4H-SiC (space group No. 186), C self-interstitial complexed with a vanadium-for-Si substitution, 4H polytype, charge +3, on the Si site with 4 C at 1.88 to 1.89 Å, atom: V with 5 C at 1.85 to 2.10 Å and 3 Si at 2.45 to 2.55 Å, part of the defect by PBEsol ΔSCF on r2SCAN geometries (remark: such values missed their lab check, which had only other elements; less sure, as charge may have moved towards the hole) → core-level V 2p binding-energy shift relative to vanadium (V, not a vacancy) on Si's site at charge +1 0.02 eV